Calculated properties

At the r2SCAN+rVV10 level, monoclinic C$_5$H$_6$N$_2$S (C2/c) shows an energy of formation of -0.07 eV/atom.
According to DFT-r2SCAN, tetragonal Fe$_2$AuAl$_3$ (P4/mmm) has an energy of formation of -0.24 eV/atom.